Simulation summary

silicon (Si), substitutional arsenic dopant complexed with the nitrogen interstitial, charge +1, spin 1/2, about C1 symmetry, nucleus: Si with 1 N at 1.74 Å and 3 Si at 2.29 to 2.63 Å, with the most spin / PBEsol on HSE06 geometries (remark: this charge is never the stable one; the isotropic part lacks core polarization) / ²⁹Si isotropic hyperfine coupling constant: -113 MHz / anisotropic ²⁹Si hyperfine constant b (A∥ = a + 2b): -34.6 MHz